Computed values

* monoclinic AgMoO₅Sc (P2₁/c, No. 14): DFT (r2SCAN) theoretical band gap 3.09 eV
* monoclinic Au₂O₆RuSc (Pc, No. 7): DFT (r2SCAN) theoretical band gap 0.00 eV
* cubic AlLiMo₄O₈ (F4̄3m, No. 216): r²SCAN+U energy of formation -2.20 eV/atom
* tetragonal BaCo₂NSn₂ (I4/mmm, No. 139): DFT (r2SCAN) net moment 0.00 μB/atom